| formula | space group | system | functional | remark | result |
|---|---|---|---|---|---|
| Si dangling bond (backed by two C and one N) with added OH near the interface of nitrided SiO2 on 4H-SiC(11-20) | - | 0.7 Å into the 4H-SiC from interface 2 | HISS | one site in one model; shallow levels aren't counted; a lower structure may be missing; its depth differs with its charge | stable charge state across the 4H-SiC band gap 0.00 e |
| MgZn7Se8 | F-43m | Al on Zn's site, an ordered alloy, on the 24g site with 4 Se neighbours at a mean 2.46 Å | r²SCAN with HSE06 band edges | this method missed its lab check | most positive stable charge 1 e; q_min (lowest stable charge state) 0.00 e |
| Co (cobalt) | Fm3̄m | interstitial O paired with F sitting off-centre in the Co vacancy, 108-site supercell, 3.79 Å apart, sharing 1 host neighbour, F beside 4 Co, O beside 6 Co | r2SCAN meta-GGA | - | shortest O-Co interatomic distance 1.91 Å |
| bare Cu(111) slab | - | C atom (in C4FeO4; bonded to O and Fe, and to Cu of the surface; one of 2 alike) of reacted Fe(CO)5 (split into C4FeO4 (on Cu) and CO (on Cu)), coverage 1.14 per nm² | RPBE ΔSCF on r²SCAN+rVV10 geometries | not checked against measurements; other products may be lower | core-level C 1s binding-energy shift (relative to C bonded to O and Fe in gaseous Fe(CO)5, a mean over 5 such atoms, after adding the adsorbate-free surface's work function) -3.31 eV |
| bare Ta(110) | - | S atom (in FS; bonded to F, and to 4 Ta of the surface) of reacted SF6 (split into FS (on Ta) and 5 × F (on Ta)), coverage 0.81 per nm² | r²SCAN on r²SCAN+rVV10 geometries | other products may be lower | ground-state Bader charge of S -0.52 e; Bader charge on core-ionised S, counting the hole's positive charge -0.51 e; Bader electrons gained by the adsorbate upon core-hole creation (overestimates the charge transfer) 0.92 |
| cubic boron arsenide | - | interstitial Ru (Ruᵢ), in the lowest form on its migration path | r2SCAN meta-GGA | not checked against measurements | isotropic elastic dipole in charge state 0 (positive for lattice expansion) 14.0 eV |
| O vacancy near the interface of SiO₂ on the polar faces of Al₀.₂₅Ga₀.₇₅N | - | 1.4 Å into the amorphous SiO2 from interface 1, the metal face, (0001), of Al0.25Ga0.75N against SiO2, total charge +1, reaction: H in the O vacancy → the vacancy + H on a nearby anion | r²SCAN + transition-state theory with a kT/h prefactor | one path at one site in one model; not checked against measurements | log10 of the ZPE-corrected forward rate constant in s⁻¹ at 125 °C -22.7; log10 of the ZPE-corrected forward rate constant in s⁻¹ at 400 °C -7.9 |
| SiO₂ (amorphous, surface OH: 4.1 nm⁻²) | - | band of the bend of CH bonded to two C and Ru (mixed with the C-C stretch of CH bonded to two C and Ru; the 2nd highest in wavenumber of 3 such; 3 modes per cell) at the reacting site before the step O-H* + O-Ru(EtCp)* → (O)2Ru* + EtCpH (earlier: Ru(EtCp)(dmpd) binds at O-H and loses dmpd as Hdmpd; dmpd = 2,4-dimethylpentadienyl), 1.5 nm² cell | r²SCAN+rVV10 | such values missed their lab check in r2SCAN+rVV10; one small patch, and a learned potential made the glass | harmonic wave number of the lowest-energy mode in the band 1027 1/cm; maximum harmonic wavenumber among the band's modes 1071 1/cm |
| amorphous In-Ga oxide (In:Ga = 1:2) | - | O atom (bonded to 1 In and 2 Ga at 1.80 to 2.21 Å), defect-free, quenched sample 6 | r²SCAN with semicore states | such values missed their lab check; a learned potential made the glass; the sign means little, as η is near 1 | ¹⁷O C_Q -4.95 MHz |
| fluorinated ZnO(101̄0) in the wurtzite structure, 11.9×10¹⁴ F/cm² | - | ligand transfer F* + SiI(CH3)3 → I* + SiF(CH3)3, which hands I to a top Zn atom (originally bonded to 4 F and 1 O), 1.34 nm² cell | rev-vdW-DF2//r²SCAN+rVV10 | not checked against measurements; the surface is metastable, as it has a lower form | energy of the most stable bound configuration located relative to reactants at infinite separation -1.86 eV; reaction energy from the strongest-bound state located to the separated products 0.58 eV |
| OsAl | Pm-3m | interstitial N next to a vacancy of Os | r²SCAN + defect scattering theory | not checked against measurements; spin-orbit coupling would change it | Δρ0/c in the dilute limit 10.9 μΩ cm per at.% |
| a Ge dangling bond (backed by two Ge and one O) near the interface of GeO2 on Ge(001) | - | 0.9 Å into the Ge from interface 1, total charge -1, reaction: Ge-H → bare Ge + H in a nearby bond | HSE06 hybrid DFT | one path at one site in one model; a carrier stays in the bands, so the reacting atoms have another charge; not checked against measurements | energy of reaction (final minus initial state) 1.33 eV |
| beta-silicon nitride | - | Cd substituting for Si (CdSi), charge 0, spin 1, about Cs symmetry, nucleus: N with 3 Si at 1.74 to 1.77 Å, 2.86 Å from the atom with the most spin, mean of 2 alike | r²SCAN on HSE06 geometries | in a test radical the isotropic part was over 25% off the all-electron value | a_iso(¹⁴N) 2.84 MHz; nitrogen-14 anisotropic hyperfine parameter (A∥ − a)/2 2.09 MHz |
| clean amorphous HfO₂ after replacing O with 2 F at 0.8 nm⁻² | - | recoil ejection of F from the surface, kick along the outward normal to the F atom, which has 2 F-Hf bonds to the surface and lies 0.57 Å below the highest atom, 1.19 nm² cell at 0 K | HSE06 on r²SCAN geometries | not checked against measurements; a learned potential made the glass | ΔE for removal of neutral F to infinity (all atoms frozen) 7.26 eV |
| amorphous GaZnO_x (Ga/Zn = 1/2) | - | Zn atom (bonded to 4 O; 3.55 Å from the defect) at an O vacancy holding one H (charge +1; as H on metal; the missing O was bonded to 1 Ga and 2 Zn; nearest metals Ga at 1.7 Å, Zn at 2.0 Å, Zn at 2.1 Å, Ga at 3.0 Å and Zn at 3.4 Å) | r2SCAN meta-GGA | such values missed their lab check; a learned potential made the glass | C_Q(⁶⁷Zn) 19.2 MHz; electric field gradient asymmetry parameter 0.79 |
| 3C-silicon carbide | F4̄3m | Pt substituting for Si (PtSi), charge +1, 1 unpaired electron, no free-carrier scattering, 1e20 defects/cm³ | r²SCAN + T-matrix and Boltzmann transport | this method missed its lab check on dopants that give free carriers; the defect's scattering is probably a little low; leaves out scattering by the defect's spin or reorientation; rough, as its electronic state depends on the k-points; sensitive to a small gap between the defect's levels | lattice contribution to the thermal conductivity at 200 K 90.8 W/m-K; lattice contribution to the thermal conductivity at 400 K 81.6 W/m-K; lattice contribution to the thermal conductivity at 600 K 67.0 W/m-K |
| amorphous SiOCN with 11 at.% H (Si₄₀O₄₀N₁₈C₁₀H₁₄ model) | - | reaction Si-O + H2S → Si-SH + H-O of one molecule with one Si-O bond, at one 1.61 Å bond picked as typical, with the attacked Si bonded to 2 O, 1 N and 1 C, and the leaving O to 2 Si at an angle of 152° to the bond, at the transition state | r²SCAN+rVV10 | the glass is a bond-switching model; the attacked bond doesn't fully break | imaginary vibrational frequency with the remaining glass atoms frozen 184 1/cm; interatomic distance from the attacked Si center to the leaving-group O 1.80 Å; d(Si–S) between the attacked atom and the S from the molecule 2.38 Å; d(S_molecule–H_transferred) 2.27 Å; r(leaving O···transferred H) 1.01 Å |
| 3-atom Zn cluster on the bare GaN(101̄0) surface | - | lowest form found, unreacted with the surface | DFT (PBEsol) | the same calculation in r2SCAN+rVV10 missed its lab check; the flat form isn't level | −E_form per atom of the adsorbed cluster, relative to isolated adatoms (positive = stable) 0.07 eV; dissociation energy for loss of one atom as an isolated adatom 0.18 eV; E_form per atom (vs. bulk metal) 0.49 eV; per-atom atomisation energy of the adsorbed cluster into gas-phase atoms, leaving the clean slab 1.09 eV |
| HfO₂/GaN(0001) stack | - | Ga atom (bonded to 3 N at 2.05 to 2.08 Å and 1 Hf at 2.96 Å; 3.8 Å from the defect's centre; 0.6 Å into the GaN from the interface at the Ga face (0001) of GaN) at an O vacancy (charge 0; 2.5 Å into the amorphous HfO2 from the interface at the Ga face (0001) of GaN) in a stack | r²SCAN ΔSCF on HSE06 geometries | atoms' shifts narrowly missed their lab check; one small model of the interface; atoms move off their sites | ΔBE (Ga 2p, same atom, with defect minus without) -1.15 eV |
| am-Ga₂O₃ | - | Ga atom (neighbours O at 1.84, 1.84 and 1.86 Å; H at 1.56 Å; nearest metal Ga at 3.04 Å; 1.56 Å from the defect) at an O vacancy holding one H (charge 0; as H on metal; the missing O was bonded to 4 Ga; nearest metals Ga at 1.7 Å, Ga at 2.2 Å, Ga at 2.2 Å, Ga at 2.3 Å and Ga at 3.4 Å) | LAK on r²SCAN geometries | not checked against measurements; a learned potential made the glass; the isotropic part lacks core polarization; this form is never the stable one in HSE06 | isotropic hyperfine coupling a_iso of gallium-69 160 MHz; smallest-magnitude principal value of the ⁶⁹Ga hyperfine tensor 151 MHz; ⁶⁹Ga hyperfine coupling Ayy (intermediate-magnitude principal value) 152 MHz; principal ⁶⁹Ga hyperfine coupling constant of largest magnitude 176 MHz |
| single-atom Ti on monolayer h-BN | - | - | r²SCAN+rVV10 | - | shortest distance to an N atom at the transition state of the lowest-barrier hop 2.41 Å; perpendicular height at the transition state for the most favourable hop, referenced to the clean surface's highest atom 2.37 Å; Bader charge at the transition state of the lowest-barrier hop 0.31 e; abs(ms) of the adatom from Hirshfeld partitioning, saddle point of the lowest-barrier hop 3.40 μB |
| Langmuir–Hinshelwood step cyclo[CCHCHCHCHCH](a) + O(a) → cyclo[CCCHCHCHCH](a) + OH(a) over Rh(100) | - | - | rev-vdW-DF2 | this method missed its lab check | ΔE‡ from the separately adsorbed reactants 0.92 eV |
| t-BaTiO₃(001) (space group P4mm) between TiC(001) electrodes in short circuit | - | 17 cation planes thick, ending in TiO2, rock-salt TiC strained to fit the film, abrupt single-domain model | PBEsol in Quantum ESPRESSO on r²SCAN+rVV10 geometries | the same calculation in HSE06 missed its lab check; the electrode is strained by up to 8.2%; carriers spilled into the film in r2SCAN+rVV10, so barriers and fields reflect a pinned band edge, not the interface | Schottky barrier for electrons ΦBn (P away from the contact) 0.57 eV; electron injection barrier at the electrode to which the polarization points -0.19 eV; depth of the valence-band maximum below the electrode Fermi level (P away from the interface) 1.24 eV; hole Schottky barrier height with polarization pointing toward the interface 2.00 eV |
| a-SiOₓ (x = 1.5, Si₄₄O₆₆ model) | - | one NH3 molecule, at one cell's bottleneck, in a ring of 8 Si and 7 O atoms, centred 1.72 Å from the nearest atom of the undisturbed glass, closest contact H to O 1.90 Å | r²SCAN+rVV10 | the glass is a bond-switching model; for the intact gas, which may also react with the glass | length of the jump through the saddle point 4.3 Å; largest shift in position of a glass atom from before to after the hop 0.5 Å; single-hop migration barrier from the shallower site (coarser settings) 0.94 eV; barrier height of that single hop above the lower of its two minima, at coarser numerical settings 1.04 eV |